Simulation summary

r2SCAN+rVV10 predicts that Sc4RuAg3(110) [#123] (11.5 Å thin film) has a work function Φ of 3.80 eV.
PET-OMat-S (machine-learned potential) predicts that Mo8Cr [#139] has an elastic tensor component C44 of 91.60 GPa, a νH of 0.306, a longitudinal wave velocity of the polycrystalline aggregate of 6.269 km/s, a vt (polycrystal) of 3.312 km/s and a θD from the mean sound velocity of 443.4 K.
r2SCAN+rVV10 predicts that the (11-20) surface of CoPdGe2Si2 [R3m] (5.9 Å film) has a surface energy σ of 1.40 J/m^2.
PBEsol gives Cs2TlAs(010) [#11] (7.5 Å thin film) a surface energy σ of 0.23 J/m^2.
PBEsol gives Fe2CoNi(11-20) [#160] (6.2 Å thin film) (remark: doubtful: the cells may differ in a second way, such as a distortion that only some of them made, so their differences needn't come from the stated change) a surface energy σ of 2.70 J/m^2.
LDA gives a sheet of Hf2ZrSe6 a conduction band minimum below the vacuum level of 5.30 eV.
MACE-MPA-0+D3(BJ) (machine-learned potential) predicts that Ca4AlGa3As4O4 [#8] has an enthalpy of formation of -1.78 eV atom⁻¹.
r²SCAN gives Tl2MnSnCl6(10-10) [#148] (8.6 Å thin film) (remark: not the ground state) an ionization potential of 6.00 eV.
r2SCAN+rVV10 gives Ge4TeSe3 [#221] an enthalpy of formation of -0.10 eV atom⁻¹.
PBEsol predicts that Ba2CaAg2S4(010) [#12] (4.0 Å thin film) has an ionization potential of 3.81 eV.
r²SCAN predicts that the (110) surface of CaHfNi2 [P4/mmm] (6.8 Å film) has a surface energy σ of 1.24 J/m^2.
rVV10 gives a two-dimensional crystal of InGa5Te3Se3 [#8] (1-layer slab) (remark: doubtful) a conduction band minimum below the vacuum level of 4.00 eV.
PBEsol gives RbSrSb(100) [#129] (5.6 Å thin film) an ionization potential of 2.38 eV.
HSE06 predicts that Mg6SSe5(010) [#12] (5.7 Å thin film) has a mean nearest-neighbor separation of 2.620 Å, a distance between the top and bottom atomic planes of the slab of 3.905 Å and a shortest interatomic distance of 2.521 Å.
PET-OMat-S (machine-learned potential) predicts that TiTa2Se4 [#12] has a lowest ω_opt(Γ) (< 0 if imaginary) of 89.86 cm⁻¹.
HSE06+D3(BJ) predicts that Br substituting for S (site 2 of 3) in Zr2S3Te [C2/m] (1 in 18) has a calculated largest spacing between adjacent energy levels near the Fermi level of 0.494 eV and a calculated ε(lowest unoccupied) − ε(highest occupied) of 0.000 eV.
HSE06 predicts that a neutral missing K atom in KNaS [#129] (24 atoms per supercell) (remark: doubtful: the k-mesh, or the interpolation on it, may be too coarse) has a calculated largest spacing between adjacent energy levels near the Fermi level of 3.433 eV.
vdW-DF3-opt1 gives Pb substituting for In in Nb4InGaB2 [P-6m2] (1 in 4) (remark: doubtful: it includes the strain energy of another functional's geometry) a substitution energy of 0.25 eV.
optB86b-vdW gives Hf2ZrTiO8 [#111] a calculated largest spacing between adjacent energy levels near the Fermi level of 3.373 eV and a calculated ε(lowest unoccupied) − ε(highest occupied) of 3.373 eV.
SCAN+rVV10 predicts that Na2CrF4 [#14] has a magnetic moment of 0.57 μ_B/atom.
PBEsol predicts that KTlS [P21/m] has an electron band mass of 0.42 m₀.
MS-B86bl predicts that a two-dimensional crystal of TiSn3S2Se6 [#8] (2-layer) has a calculated energy band gap of 0.30 eV.
HSE06 gives a neutral missing N atom (site 3 of 5) in Hf5TiCN5 [#6] (24 atoms per supercell) a D(E) averaged from about 0.4 eV below to about 0.4 eV above EF of 0.247 states/eV per atom.
PBEsol gives BaAg2TiF8 [#10] a calculated largest spacing between adjacent energy levels near the Fermi level of 1.956 eV and a calculated ε(lowest unoccupied) − ε(highest occupied) of 1.956 eV.